formula & symmetry & system & theory & workfunction [eV] \\
\hline
La₄In₂O (lanthanum indium oxide) & I4/mmm & (100)-oriented surface, 4.9-Å-thick slab & HSE06 & 2.49 \\